| Compound | Case | Method | Remark | Result |
|---|---|---|---|---|
| gaseous As(SiH3) | name: (silyl)arsenic | PBE0-D3(BJ)//ωB97X-D3(BJ) | not checked against measurements | vertical IP 9.17 eV; first adiabatic ionization energy (cation relaxes to a rearranged structure) 8.27 eV; VEA 1.41 eV; adiabatic EA 1.55 eV; anion VDE 1.64 eV |
| gaseous AlMe2Et | name: ethyldimethylaluminium | ωB97M-V//ωB97X-D3(BJ) | - | vertical IP 9.26 eV; first adiabatic ionization energy 8.34 eV |
| gaseous CuBr | name: copper monobromide | ωB97M-V//ωB97X-D3(BJ) | includes a large, rough spin-orbit shift | vertical IP 9.48 eV |
| gaseous Mo(iPrCp) | name: (isopropylcyclopentadienyl)molybdenum | B2GP-PLYP-D3(BJ)//ωB97X-D3(BJ) | - | vertical IP 5.88 eV |
| gaseous Te(iPr)2 | name: diisopropyltellurium | CCSD(T)//ωB97X-D3(BJ) | not checked against measurements | vertical IP 7.55 eV; first adiabatic ionization energy 7.50 eV |
| gaseous Hf(NEt2)2 | name: bis(diethylamido)hafnium | PBE0-D3(BJ)//ωB97X-D3(BJ) | not checked against measurements | vertical IP 5.72 eV; first adiabatic ionization energy (cation relaxes to a rearranged structure) 4.95 eV |
| gaseous AlH(OtBu) | name: (tert-butoxo)hydridoaluminium | CCSD(T)//ωB97X-D3(BJ) | not checked against measurements | vertical IP 7.41 eV; first adiabatic ionization energy (cation relaxes to a rearranged structure) 6.61 eV; VEA 0.79 eV; adiabatic EA 1.20 eV; anion VDE 1.55 eV |
| gaseous Co(PF3)3 | name: tris(trifluorophosphine)cobalt | PBE0-D3(BJ)//ωB97X-D3(BJ) | not checked against measurements | vertical IP 8.23 eV; first adiabatic ionization energy 7.17 eV |